Simulation summary

compound  space group  case  theory  ε_⊥ (normal to the (0001) plane) [%]
Ni3AuSn2  P63/mmc  +0.75% biaxial strain in the (0001) plane  r2SCAN  -0.496